Calculated properties

Compound; Space group; System; Functional; Remark; Result
reaction chain-C6* → CCCCC* + C* on Si-terminated tetragonal WSi2(112); -; chain-C6: a chain of bare carbon atoms; rev-vdW-DF2; "not checked against measurements; the surface itself rearranges"; reaction energy at infinite separation of the adsorbed species 0.66 eV
interstitial H in amorphous InGaZnO4; -; -; HISS + transition-state theory with r2SCAN prefactors; "a learned potential made the glass; the activation energy is too high, to judge by measurements"; standard deviation across samples of the Arrhenius activation energy of defect diffusion, charge state +1, 100 to 400 °C 0.26 eV
pseudomorphic platinum on palladium (110); -; -; rev-vdW-DF2; "the same calculation in r2SCAN+rVV10 missed its lab check on wetting; the program warned about an electronic state"; first-layer binding energy per atom with respect to isolated gas-phase atoms (positive if bound) 5.71 eV
non-crystalline SiO2 with 4.1 surface OH groups per square nanometer; -; "reaction Si(nBu)(OH)3 → C4H11O3Si* + H* (by O-H scission, opening one of the surface's Si-O bonds; Si(nBu)(OH)3 = butyltrihydroxysilane), 1.45 nm² cell, gas at 10 Pa"; transition-state theory on HSE06-D3(BJ)//r2SCAN+rVV10; "r2SCAN+rVV10 missed its lab check on sticking probabilities; one patch of a glass that a learned potential made; the product can fall back, so it assumes a further step that takes 1 s; the slab has a lower form"; "log10(r_net / s⁻¹) per site at 150 °C, competing reactions neglected 2.8; log10(r_net / s⁻¹) per site at 250 °C, competing reactions neglected 0.6; log10(r_net / s⁻¹) per site at 350 °C, competing reactions neglected -2.1; log10(r_net / s⁻¹) per site at 450 °C, competing reactions neglected -4.0"
surface reaction MoO2(CH3)Br(ads) + H(ads) → MoO2Br(ads) + CH4(ads) on Mo(110); -; -; rev-vdW-DF2; "this method missed its lab check; only an estimate, as no saddle converged"; transition-state energy relative to the separately adsorbed reactants 1.66 eV
RuAl(110) with 1.0 Br per nm² on its terrace; -; etch step *Al + *Br → AlBr(g) (the Al is an adatom, and takes Br from the terrace), 1.00 nm² cell; r2SCAN+rVV10; "not checked against measurements; r2SCAN+rVV10's magnetism here may be an artefact"; "activation energy barrier 0.55 eV; Ea,rev (from the adsorbed products) 0.54 eV; highest overall barrier between any state and a later state, with the desorption step counted 3.52 eV"
dititanium nitride; P42/mnm; carbon interstitial migration, at rest C takes a site of N and pushes that atom out, at the highest saddle for diffusion in three dimensions, C next to 3 Ti, host N displaced off the lattice sites; r2SCAN meta-GGA; -; "partial charge on carbon from Bader analysis -1.84 e; C Bader volume 15.1 Å3"
zinc-blende cadmium(II) sulfide; F-43m; tungsten atom occupying a cadmium lattice site; r2SCAN meta-GGA; this charge state isn't settled; "nearest-neighbour distance dNN of W (neighbour: S), charge +1 2.35 angstrom; W displacement from the ideal lattice site, charge state +1 0.05 angstrom"
a-GaZnO (Ga:Zn = 1:1); -; Zn atom (bonded to 4 O at 1.91 to 2.06 Å), defect-free, quenched sample 2; r2SCAN with semicore states; "such values missed their lab check; a learned potential made the glass; the sign means little, as η is near 1"; ⁶⁷Zn NQCC (C_Q) -22.8 MHz
surface reaction RuHCl3(ads) + H(ads) → RuCl3(ads) + H2(ads) on Ru(0001); -; -; harmonic transition-state theory on rev-vdW-DF2; "this method missed its lab check on barriers; only an estimate, as no saddle converged; further bonds break past the saddle"; "log10 of the forward rate coefficient in s⁻¹ per surface site at 200 °C, for unit coverages of the reactants 2.7; log10 of the forward rate coefficient in s⁻¹ per surface site at 300 °C, for unit coverages of the reactants 5.1; log10 of the forward rate coefficient in s⁻¹ per surface site at 400 °C, for unit coverages of the reactants 6.8; log₁₀(k_−1/s⁻¹), reverse step, per site with θ = 1 for each reacting adsorbate, T = 300 °C 11.3"
amorphous Si3N4 film surface with NH2 and NH site densities of 4.3 and 4.3 nm⁻², respectively; -; "reaction N-H* + MoO2(acac)2 → N-MoO2(acac)* + Hacac (MoO2(acac)2 = bis(acetylacetonato)dioxomolybdenum) at a full inhibitor layer of acetylacetone (enol) (bound by Hacac + NH2* → C5H7O2* + NH3; 3.4 per nm²), less one molecule per cell,, 1.16 nm² cell"; r2SCAN+rVV10; "not checked against measurements; crowded by its periodic images; its edge-sharing tetrahedra may be unusually reactive; one patch of a glass that a learned potential made; the slab has a lower form"; ΔE‡ (from the adsorbed state) 2.20 eV
bare TiN(100) following bromine adsorption, 5.6 × 10¹⁴ cm⁻² Br added; -; reaction 1/2 Br2(g) → Br(surface), 0.71 nm² cell; rev-vdW-DF2//r2SCAN+rVV10; not checked against measurements; "mean ΔE_rxn from zero up to this coverage -1.98 eV; mean energy change of the reaction on going from 2.8 nm⁻² to this coverage -1.88 eV"
HZO; Pc; hydrogen in an interstitial position, an ordered alloy, in its lowest form at each charge; HSE06 hybrid DFT; not checked against measurements; "min eig(Pij), elastic dipole tensor, q = -1, EF − E_VBM = 0 (positive for expansion) -2.1 eV; P2 (principal elastic dipole components ordered P1 ≤ P2 ≤ P3, positive = expansive), q = -1, EF = E_VBM 5.8 eV; largest elastic dipole eigenvalue at charge -1, Fermi energy at the valence-band maximum (positive if the lattice expands) 8.6 eV"
bixbyite indium sesquioxide; Ia-3; complex formed by a carbon atom occupying an oxygen lattice site and a germanium atom occupying an indium lattice site, charge +3, on the In site with 6 O at 2.13 to 2.23 Å, atom: O with 1 C at 1.30 Å and 1 In at 2.19 Å, 1.3 Å from the defect; PBEsol ΔSCF on r2SCAN geometries; such values missed their lab check; O 1s core-electron binding energy shift (ΔCEBE) relative to the pristine lattice 3.63 eV
gas-phase reaction YMe3 → YMe2 + Me; -; -; r2SCAN-D4//PBE0-D3(BJ); not checked against measurements; bond dissociation energy at 298 K (as an enthalpy) 250.1 kJ/mol
monoclinic (P21/c) ZrO2 with Sc on 6.25% of the cation sites and compensating vacancies on 1.56% of the O sites; -; clamped to the polar phase's (001) plane at -1% biaxial strain, in its own lowest orientation, one quasi-random Zr30Sc2O63 cell; r2SCAN+rVV10; -; "Z*(Sc), mean 3.91 e; Z*(Zr), mean 5.28 e; Z*(O), mean -2.64 e"
clean m-HfO2(001); -; "surface O atom (bonded to 2 Hf; level with the adsorbate-free surface's top heavy atom) beside intact adsorbed pyridine, coverage 0.95 per nm²"; r2SCAN ΔSCF on r2SCAN+rVV10 geometries; "its lab check passed, but had no case like this; the surface is metastable, as it has a lower form; a bond of the surface opens"; "EB(O 1s) (adsorbate-free surface E_vac = 0, calibrated to one experimental line) 534.92 eV; O 1s core-level shift with respect to the substrate line -1.13 eV; initial-state O 1s chemical shift referenced to the substrate signal -1.15 eV; final-state (screening) contribution to the O 1s binding energy shift from the substrate line 0.02 eV"
gaseous IrO2I2⁻; -; singlet, anion of: diiododioxoiridium; B2GP-PLYP-D3(BJ)//ωB97X-D3(BJ); -; electronic energy difference (triplet minus singlet) 1.33 eV
YAl3N4; Cm; copper atom occupying an yttrium lattice site, an ordered alloy; r2SCAN with HSE06 band edges; "such peaks were too low in GaN; this method missed its lab check on levels"; vertical emission energy for radiative electron capture by the 0 state 1.49 eV
a-InGaZnO (In:Ga:Zn = 2:1:2); -; "O atom (bonded to 2 In and 2 Zn; 2.78 Å from the defect) at an O vacancy (charge 0; the missing O was bonded to 1 In and 3 Zn; nearest metals Zn at 1.5 Å, Zn at 1.6 Å, In at 2.0 Å, Zn at 3.1 Å and Ga at 3.6 Å)"; LAK on r2SCAN geometries; "such values missed their lab check; a learned potential made the glass"; oxygen-17 quadrupolar coupling C_Q -2.79 MHz
the gas-phase dissociation WHF2 → WHF + F; -; -; PBE0-D3(BJ)//ωB97X-D3(BJ); "not checked against measurements; a ground state's spin is unsure"; bond dissociation energy at 0 K 5.75 eV
C16 Zr2Rh; -; r2SCAN structure; HSE06 + Boltzmann transport with a constant mean free path; "the same calculation in r2SCAN missed its lab check; the lattice has imaginary phonons at 295 K in one or more functionals"; "single-band carrier concentration at 295 K from the absolute value of the mean RH 12.8 ×10²² cm⁻³; Hall mobility at 295 K normalized to a 1 nm mean free path 0.429 cm²/(V s)"
near-interface oxygen vacancy in a-HfO2/a-Al2O3; -; 0.5 Å into the amorphous HfO2 from interface 2, at a site bonded to 1 Al + 3 Hf; HSE06 hybrid DFT; "one site in one model; a metastable level; this method missed its lab check; includes rebonding"; "vertical transition level relative to the a-HfO2 valence band maximum, q = +1 → 0 5.01 eV; E_relax after vertical transition (+1 → 0) 1.64 eV; vertical transition level relative to the a-HfO2 valence band maximum, q = 0 → +1 1.68 eV; E_relax after vertical transition (0 → +1) 1.69 eV; offset ΔQ of the potential energy minima in the configuration coordinate diagram, +1/0 16.7 amu^½ Å"
C2H6(ads) on β-Mo2N(001) (Mo/N-term.); -; -; detailed balance with unit sticking on optB88-vdW//rev-vdW-DF2; the same calculation in rev-vdW-DF2 missed its lab check on binding energies; "log₁₀ of the desorption rate coefficient in s⁻¹ at 200 °C 11.0; log₁₀ of the desorption rate coefficient in s⁻¹ at 300 °C 11.6; log₁₀ of the desorption rate coefficient in s⁻¹ at 400 °C 11.9"
a-InZnO (In:Zn = 1:5); -; "Zn atom (neighbours O at 1.90, 1.91 and 1.93 Å; nearest metal Zn at 3.09 Å; 2.34 Å from the defect) at an O vacancy (charge +2; the missing O was bonded to 4 Zn; nearest metals Zn at 1.9 Å, Zn at 2.3 Å, Zn at 2.3 Å, Zn at 2.6 Å and Zn at 3.1 Å)"; r2SCAN meta-GGA; "such values missed their lab check; a learned potential made the glass"; "⁶⁷Zn NQCC (C_Q) 51.6 MHz; quadrupole asymmetry parameter η 0.27"
Al7BN8; Cm; Mo on B's site, an ordered alloy, with the pure elements as reservoirs; HSE06 hybrid DFT; "a hybrid suits this metal reservoir poorly; not checked against measurements"; "formation energy ΔEf with the Fermi level at the center of the bandgap 1.45 eV; energetically most favorable charge state, Fermi level halfway between VBM and CBM 1 e; defect formation energy of the +3 charge state for EF at the valence band edge -3.22 eV; defect formation energy of the +2 charge state for EF at the valence band edge -2.43 eV; defect formation energy of the +1 charge state for EF at the valence band edge -1.08 eV; defect formation energy of the 0 charge state for EF at the valence band edge 2.17 eV"
an intermediate of the gas-phase protolysis TaI5 + N2H4 → Ta(NH2NH)I4 + HI; -; singlet, whose only reacting bonds are the old H-N and the new Ta-N; PW6B95-D3(BJ)//ωB97X-D3(BJ); not checked against measurements; relative enthalpy at 298 K (vs. separated reactants) -65.6 kJ/mol
clean (0001) surface of cobalt; -; band of the antisymmetric deformation of CH3 bonded to C (2 modes per cell) at the reacting site after the step EtSH → SEt* + H* (EtSH dissociates at a bond to H), 0.8 nm² cell; r2SCAN+rVV10; "such values missed their lab check in r2SCAN+rVV10; the product may have lower forms"; "harmonic band position averaged over modes with intensities as weights 1468 cm-1; harmonic frequency ω of the deuterated analog (D for H) 1057 cm-1"
near-interfacial V_O defect with one H atom added, a-Al2O3 on a-InGaZnO4; -; 0.2 Å into the amorphous InGaZnO4 from interface 1; TASK; "one site in one model; one charge is only metastable; the glass itself may hold the carrier; the passivant doesn't stay bonded at the defect; its depth differs with its charge; the same calculation in HSE06 missed its lab check"; ε(+3/+2) − E_VBM, a-InGaZnO4 2.85 eV
a-InGaO (In:Ga = 1:1); -; "In atom (bonded to 6 O; 2.50 Å from the defect) at interstitial H (charge -1; as a hydroxyl; nearest metals In at 2.4 Å, In at 2.5 Å, Ga at 2.8 Å, In at 2.9 Å and In at 3.0 Å)"; HSE06 on r2SCAN geometries; "such values missed their lab check, which had only other elements; a learned potential made the glass; it may ionize in a larger cell; metals trap two of the electrons, and in HSE06 such forms are almost never as stable as charge +1; includes a lasting rearrangement of the glass"; quadrupole coupling constant C_Q of ¹¹⁵In -125 MHz
non-crystalline Al2O3 with 7.2 surface OH groups per square nanometer; -; "reaction O-H* + AlMe2(OiPr) → O-AlMe(OiPr)* + CH4 (AlMe2(OiPr) = isopropoxodimethylaluminium) at a full inhibitor layer of acetylacetone (enol) (bound by Hacac + OH* → C5H7O2* + H2O; 3.6 per nm²), 1.11 nm² cell"; r2SCAN+rVV10; "one patch of a glass that a learned potential made; the slab has a lower form"; "Bader charge on the reacting O atom in the transition state -1.64 e; Bader charge on the reacting H atom in the transition state 0.14 e; Bader charge on the reacting Al atom in the transition state 2.49 e; Bader charge on the reacting C atom in the transition state -0.38 e"
indium(III) nitride; -; molybdenum in an interstitial position; HSE06 hybrid DFT; "an unsure finite-size correction; a lower state may be missing; the guest may have taken a host atom's site; less sure for a partly filled d or f shell; a charge may not be stable; this method missed its lab check"; "(6+/5+) transition level above the valence band 0.04 eV; (6+/5+) transition level below the conduction band 0.64 eV"